Computed values

## polar orthorhombic (Pca21) Hf0.5Zr0.5O2 with Ga on 6.25% of the cation sites and compensating vacancies on 1.56% of the O sites, (111) film at 0% biaxial strain, one quasi-random Hf15Zr15Ga2O63 cell
r²SCAN+rVV10 results
remark: not checked against measurements
cell length a: 5.244 Å
b: 5.028 Å
c-axis lattice constant: 5.054 Å

## Lu4Ru7Ge6 (Im-3m)
r2SCAN meta-GGA results
cell length a: 8.239 Å
experiment: a = 8.256 Å (U4Re7Si6 type)

## magnesium and hafnium co-doped Al0.67Sc0.33N, rocksalt phase, at 2.08% and 2.08% of the cation sites, respectively, stress-free, Al30Sc16HfMgN48 SQS supercell, one configuration
r²SCAN+rVV10 results
remark: not checked against measurements
cell length a: 4.231 Å

## sphalerite-structure AlN:(Ca,Ge) with 8.33 at.% Ca and 8.33 at.% Ge relative to all cations, stress-free, Al40Ca4Ge4N48 SQS supercell, one configuration
r²SCAN+rVV10 results
remark: not checked against measurements
cell length a: 4.439 Å

## TiO2 (anatase, 8 f.u.) with In on 1 of the Ti sites and F on 1 of the O sites, lowest arrangement found, stress-free, space group Cmm2, the ideal anatase cell's axes a ≤ b
DFT-LDA results
remark: not checked against measurements
a-axis length: 3.751 Å
lattice constant b: 3.762 Å
c lattice parameter: 9.862 Å
cell volume per formula unit: 34.79 Å³

## vacancy-compensated Al-doped Pca2₁ HfO2, Al on 12.5% of cation sites and vacancies on 3.12% of O sites, (111) film, 0% biaxial strain, one Hf28Al4O62 SQS
DFT-LDA results
remark: not checked against measurements; a more distorted form of the stress-free polar phase is lower
cell length a: 5.184 Å
b: 4.929 Å
c-axis lattice constant: 4.970 Å

## Nb5Ge3 (I4/mcm)
r2SCAN meta-GGA results
cell length a: 10.189 Å
c lattice constant: 5.136 Å
experiment: a = 10.14, c = 5.15 Å (W5Si3 type)

## sphalerite-structure AlN:(Mg,V) with 4.17 at.% Mg and 2.08 at.% V relative to all cations, stress-free, Al45Mg2VN48 SQS supercell, one configuration
DFT-LDA results
remark: not checked against measurements
cell length a: 4.357 Å

## rock salt AlN with Ca on 4.17% of the cation sites and O on 4.17% of the anion sites, stress-free, one quasi-random Al46Ca2N46O2 cell
DFT (PBEsol) results
remark: not checked against measurements
cell length a: 4.083 Å

## vacancy-compensated La-doped Pca2₁ HfO2, La on 12.5% of cation sites and vacancies on 3.12% of O sites, stress-free, Hf28La4O62 SQS supercell, one configuration
DFT (PBEsol) results
remark: not checked against measurements
cell length a: 5.261 Å
b: 5.091 Å
c-axis lattice constant: 5.142 Å

## vacancy-compensated La-doped Pca2₁ HfO2, La on 6.25% of cation sites and vacancies on 1.56% of O sites, stress-free, Hf30La2O63 SQS supercell, one configuration
DFT-LDA results
remark: not checked against measurements
cell length a: 5.211 Å
b: 5.003 Å
c-axis lattice constant: 5.043 Å

## polar orthorhombic (Pca21) Hf0.5Zr0.5O2 with La on 12.5% of the cation sites and F on 6.25% of the anion sites, stress-free, one quasi-random Hf14Zr14La4O60F4 cell
DFT-LDA results
remark: not checked against measurements
cell length a: 5.265 Å
b: 5.077 Å
c-axis lattice constant: 5.121 Å